First-principles data

At the r2SCAN+rVV10 level, the etch step (*N)SiF3 + H2O(g) → *NH + SiF3(OH)(g) (H2O breaking the last Si-N back bond; once the site has reacted with 2 HF; the site also has a dative bond) on β-Si₃N₄(0001) passivated by 6.0 NH₂ and 6.0 NH per nm² (1.50 nm² cell) (remark: the reference surface relaxed to a lower form) shows a new N–H bond length in the product of 1.01 Å.
According to r2SCAN+rVV10, the reaction Ru(EtCp)(NC4H4) → RuC11H13N(H)* (in which the surface's O-H bond parts, with what it took from the surface in brackets; Ru(EtCp)(NC4H4) = (ethylcyclopentadienyl)(pyrrolyl)ruthenium) on a-Ta₂O₅ slab with 4.7 surface OH per nm² (1.27 nm² cell) (remark: one patch of a glass that a learned potential made; the path is probably at a poor site; the slab has a lower form) has a N–H bond length of the newly formed bond in the product of 1.10 Å.
At the r2SCAN+rVV10 level, the etch step *NH + HCl(g) → Cl (on 1 Ga) + *NH-H (HCl splitting its H-Cl bond) on (10-10) surface of GaN with one NH₂ bonded to each outermost gallium atom and one H to each outermost nitrogen atom (0.99 nm² cell) shows a new N-H bond length in the product of 1.02 Å.